Calculated properties

We ran PBE+D3(BJ) on ordered GeS$_{1.5}$Te$_{0.5}$ in P3m1 and found that its density of states within about 0.2 eV of the Fermi energy is 0.378 states/eV per atom.